Calculated properties

Q: What does PBEsol+SOC give for CrPt5 in P4/mmm?
A: The density of states within about 0.2 eV of the Fermi energy is 1.140 states/eV per atom, the max. atomic spin moment ms is 0.413 μB and the maximum magnitude of the site-projected orbital moment is 0.011 μB.

Task: estimate the DFT-HSE06 result for Ta₂Ge in I4/mcm.
Answer: density of states within about 0.2 eV of the Fermi energy 0.434 states/eV per atom

Task: estimate the HSEsol result for stannous telluride in Pm-3m (4 GPa).
Answer: density of states within about 0.2 eV of the Fermi energy 0.570 states/eV per atom and mean carrier speed at the Fermi energy 10.03 10⁵ m/s

Task: estimate the DFT-HSE06 result for CaRuC in P4/nmm (3 GPa).
Answer: density of states within about 0.2 eV of the Fermi energy 0.229 states/eV per atom

Task: estimate the MS2 result for AgGe₂P₃ in Imm2.
Answer: density of states within about 0.2 eV of the Fermi energy 0.061 states/eV per atom

Q: What does DFT-r2SCAN give for ScTiPd₆ in P4/mmm (+2% biaxial strain in (001), no Poisson relaxation) (remark: doubtful)?
A: The density of states within about 0.2 eV of the Fermi energy is 0.469 states/eV per atom.

Task: estimate the TASK result for Nb₂TiTa₂C₅ in R3m (8 GPa).
Answer: density of states within about 0.2 eV of the Fermi energy 0.272 states/eV per atom

Q: What does DFT-PBEsol give for TiCoCu in I4mm (2.5 GPa)?
A: The density of states within about 0.2 eV of the Fermi energy is 0.775 states/eV per atom, the mean carrier speed at the Fermi energy is 2.087 10⁵ m/s, the spin polarization near EF is -8.25 % and the max. atomic spin moment ms is 0.400 μB.

Q: What does DFT-r2SCAN give for Am₂O₂BrCl in P4mm (remark: doubtful)?
A: The density of states within about 0.2 eV of the Fermi energy is 0.705 states/eV per atom and the spin polarization near EF is 100 %.

Q: What does DFT-HSE06 give for IrRhSi₂ in P2₁/m (remark: doubtful: the average over energy may be far from the value at the Fermi level itself, and can even change the other way)?
A: The density of states within about 0.2 eV of the Fermi energy is 0.155 states/eV per atom.

Q: What does DFT-HSE06 give for Li3SbS4 in I4/mmm (at 4.5 GPa) (remark: doubtful: the average over energy may be far from the value at the Fermi level itself, and can even change the other way)?
A: The density of states within about 0.2 eV of the Fermi energy is 0.230 states/eV per atom.

Task: estimate the DFT (LDA) result for NbMoRuPt in F-43m.
Answer: density of states within about 0.2 eV of the Fermi energy 1.112 states/eV per atom and mean carrier speed at the Fermi energy 3.214 10⁵ m/s

Task: estimate the DFT-PBEsol result for Co₃Rh₅ in P4/mmm (at the lattice parameters of Co₃Pt₅).
Answer: density of states within about 0.2 eV of the Fermi energy 1.657 states/eV per atom, spin polarization near EF -2.77 %, max. atomic spin moment ms 1.777 μB and local orbital moment on the most magnetic species 0.095 μB

Q: What does DFT-HSE06 give for ordered Al₀.₅Ga₀.₅B₂ in Immm?
A: The density of states within about 0.2 eV of the Fermi energy is 0.117 states/eV per atom.

Task: estimate the DFT-r2SCAN result for Ta3MoC4 in Pm-3m.
Answer: density of states within about 0.2 eV of the Fermi energy 0.396 states/eV per atom

Q: What does DFT-PBEsol give for CrRu in Pm-3m?
A: The density of states within about 0.2 eV of the Fermi energy is 1.435 states/eV per atom, the mean carrier speed at the Fermi energy is 2.966 10⁵ m/s, the spin polarization near EF is 67.73 %, the Hill shear modulus is 56.36 GPa, the Hill Young's modulus EH is 157.7 GPa and the elastic constant C11 is 272.3 GPa.